Computed values

We ran HSE06 hybrid DFT on substitutional N on the O site (NO) in quartz-type GeO₂ (remark: shallow levels aren't counted) and found that its lowest stable charge is -1 e.

We ran r2SCAN+rVV10 on a (0001)-oriented surface of Ca₄MgTe₅ (R-3m, #166) (outermost layer half a layer of Mg, subsurface Te) and found that its outer atoms move out from slab middle (Mg) is -0.97 Å.

We ran RPA+ on r2SCAN's orbitals on Au interstitial migration in θ-Al₂O₃ (q=+1) (remark: this method missed its lab check) and found that its migration barrier (along [0 1 0]) is 0.40 eV.

We ran r2SCAN with HSE06 band edges on a substitutional Ge impurity (GeSi) in hexagonal diamond Si (P6₃/mmc, #194) (at the defect's most favorable μ limit) and found that its formation energy with Fermi level in mid gap is 0.05 eV.

When a small hole polaron in Se₃TeZn₄ (R3m, #160) is calculated with r2SCAN+rVV10 (remark: no self-trapped carrier was found), the trapping energy is 0.00 eV.

We ran r2SCAN+rVV10 with HSE06 band edges on Se on the Te site (SeTe) in MoSe₂Te₂W (P-6m2, #187) (at the defect's most favorable μ limit) (remark: Its formation energy is below zero at every Fermi level, so either the crystal takes up this defect in bulk, or a competing phase that would limit it isn't listed) and found that its formation energy with Fermi level at valence band top (charge 0) is -0.12 eV.

When the Ge-N pair (GeLa–NO) in hexagonal La₂O₃ is calculated with r2SCAN meta-GGA (remark: Ge_La–N_O(+6) may not be converged; the host may rearrange around N_O(+5); N_O(+5) may not be converged), the binding energy (positive if they attract) (Ge_La(+1) + N_O(+5) → Ge_La–N_O(+6)) is 0.60 eV.

When a (100)-oriented surface of AsPd₅Y (P4/mmm, #123) (outermost layer YPd₂, subsurface Pd₃As) is calculated with r2SCAN meta-GGA, the work function is 3.72 eV.

We ran r2SCAN+U on the (100) surface of Ba3Zr2MoO9 (C2/m) (ending in half a plane of O over BaZrO) and found that its outer atoms move out from slab middle (O) is 0.33 Å.

We ran r2SCAN meta-GGA on a (001)-oriented surface of Ca₃Pd₇Si₄ (C2/m, #12) (outermost layer half a layer of Si, subsurface Pd) and found that its work function is 3.54 eV.

We ran r2SCAN with HSE06 band edges on Cl on O's site in Lu3AlO6 (Cmc21) (site 4a at 0 0.46 0.71) and found that its emission width at 300 K (hole capture at charge 0) is 0.75 eV.

We ran r2SCAN meta-GGA on the (110) surface of Eu2GeB2O8 (Pbcn) (ending in O (out of GeO2) over GeO (out of GeO2) and BO, from the bulk band edges) and found that its electron affinity is 7.03 eV.